Q: What does GGA-PBE give for GaCuC2O6 [No. 148]?
A: The calculated band gap is 0.6 eV.

Task: estimate the GGA-PBEsol result for TiSiS4 [P2].
Answer: calculated band gap 0.9 eV

Task: estimate the GW (G0W0@PBE) result for CuPt-ordered GaAlAs2 [R3m].
Answer: calculated band gap 1.7 eV

Q: What does GGA-PBEsol give for cubic perovskite SnBaO3 (+0.5% uniaxial strain along [001])?
A: The calculated band gap is 0.8 eV.
Experiment gives unstrained SnBaO3 (perovskite, Pm-3m) a band gap of 3.1 eV.

Q: What does HSE06@PBE give for ordered Ba0.5Sr0.5HfO3 [No. 121]?
A: The calculated band gap is 5.6 eV.

Q: What does HSE06@PBE give for ordered AlAs0.5Sb0.5 [No. 156] (-3% biaxial strain in the (0001) plane, other dimensions held)?
A: The calculated band gap is 1.1 eV.

Task: estimate the HSE result for ordered In0.2Ga0.8As [No. 119].
Answer: calculated band gap 1.1 eV
When In0.2Ga0.8As (alloy, F-43m) is measured, the band gap is 1.13 eV (film, 300 K, direct, epitaxial single crystal on (100) GaAs, n = 1e17 to 1e18 cm-3, electroreflectance).

Q: What does HSE06@PBE give for cubic GaP?
A: The calculated band gap is 2.2 eV.
Experiment gives GaP (F-43m) a band gap of 2.24 eV (300 K).

Q: What does GGA-PBEsol give for NiAs-type ScTe (+1% biaxial strain in the (0001) plane)?
A: The calculated band gap is 0.0 eV.

Q: What does HSE06@PBE give for Ga2Se3 [No. 178] (at 3 GPa)?
A: The calculated band gap is 2.1 eV.
Measurements on Ga2Se3 (phase not stated) at ambient pressure find a band gap of 1.9 eV.

Q: What does B3PW91 give for WO3 [Pm-3m]?
A: The calculated band gap is 1.9 eV.
In experiments on WO3 (P21/c), the band gap is 2.7 eV (indirect).

Task: estimate the GGA-PBE result for 4H-Ge (-2.4% biaxial strain in the (0001) plane).
Answer: calculated band gap 0.0 eV